Computed values

formula & symmetry & system & theory & remark & net magnetization [Bohr magnetons per atom] \\
\hline
Co2Ni2CuRu2 & Pm & - & HSE12 & - & 1.30 \\
VPbO2 & R-3m & - & LDA & - & 0.44 \\
MnAu & P4/mmm & in the MnPd lattice & PBEsol & - & 0.00 \\
Co3Ni3Pt2 & Pmmm & - & HSE06 & - & 1.20 \\
V3Se4 & P-1 & +0.75% uniaxial strain parallel to [001] & r²SCAN & doubtful: it relaxed to a cell whose proportions differ from the given one's by over 8% & 0.57 \\
SrNi3O4 & Cmmm & - & PBEsol+U & - & 0.25 \\
Ru2Co3PtAl6 & P4/mmm & - & LDA & - & 0.00 \\
Ba2SrCoSe6 & Fm-3m & - & HSE06 & - & 0.15 \\